First-principles data

Adsorbed atomic O on bare (110) face of In0.5Ga0.5As (surface concentration Γ = 0.69 nm⁻²) was studied in r²SCAN on r²SCAN+rVV10 geometries (remark: the alloy is an ordered stand-in; a bond of the surface opens), where its shift of the vacuum level by the adsorbate (relative to the adsorbate-free surface) equals 0.02 eV. The adsorbed product of the step O-H* + SiCl4 → O-SiCl3* + HCl on hydroxylated wurtzite ZnO(10-10) (OH_t 3.0 nm⁻², OH_br 3.0 nm⁻², H2O 3.0 nm⁻²) (surface concentration Γ = 0.75 nm⁻²) was studied in r²SCAN on r²SCAN+rVV10 geometries (remark: the product may have lower forms), where its shift of the vacuum level by the adsorbate (relative to the adsorbate-free surface) equals 0.42 eV. Intact adsorbed C2H4 on fluorinated m-HfO2(001) with 7.6 bridging F/nm² (surface concentration Γ = 0.95 nm⁻²) was studied in r²SCAN on r²SCAN+rVV10 geometries (remark: one of several forms of this termination; the surface is metastable, as it has a lower form), where its shift of the vacuum level by the adsorbate (relative to the adsorbate-free surface) equals -0.45 eV. The adsorbed product of the step O-GaEt2* → O-GaHEt* + CH2=CH2 (earlier: GaEt3 binds at O-H and loses Et as C2H6) on α-cristobalite SiO2(101) with 4.9 single silanols per nm² (coverage 0.61 per nm²) was studied in r²SCAN on r²SCAN+rVV10 geometries (remark: the product may have lower forms), where its shift of the vacuum level by the adsorbate (relative to the adsorbate-free surface) equals -0.14 eV. Within r²SCAN on r²SCAN+rVV10 geometries, intact adsorbed CO2 on clean p(2×2)-reconstructed Si0.5Ge0.5(100) surface with asymmetric dimers (surface concentration Γ = 0.82 nm⁻²) (remark: one random arrangement of the alloy) is found to have a shift of the vacuum level by the adsorbate (relative to the adsorbate-free surface) of 0.61 eV. Within r²SCAN on r²SCAN+rVV10 geometries, the adsorbed product of the step O-H* + ZnEt2 → O-ZnEt* + C2H6 on GaN(0001) with 75% OH and 25% H2O on the top-layer Ga sites (surface concentration Γ = 0.95 nm⁻²) (remark: the slab has an unscreened polarization field; the surface is metastable, as it has a lower form; the product may have lower forms) is found to have a shift of the vacuum level by the adsorbate (relative to the adsorbate-free surface) of 0.29 eV. The adsorbed product of the step OH* + CF3COOH → O2CCF3* + H2O on hydroxylated (111) surface of bixbyite-type In2O3 with a bridging OH coverage of 3.4 nm⁻² (surface concentration Γ = 0.56 nm⁻²) was studied in r²SCAN on r²SCAN+rVV10 geometries (remark: the product may have lower forms), where its shift of the vacuum level by the adsorbate (relative to the adsorbate-free surface) equals 0.40 eV. Intact adsorbed Hf(NMe2)4 on β-Si3N4 (0001) facet functionalized with NH2 at 6.0/nm² and NH at 6.0/nm² (surface concentration Γ = 0.67 nm⁻²) was studied in r²SCAN on r²SCAN+rVV10 geometries, where its shift of the vacuum level by the adsorbate (relative to the adsorbate-free surface) equals -0.05 eV.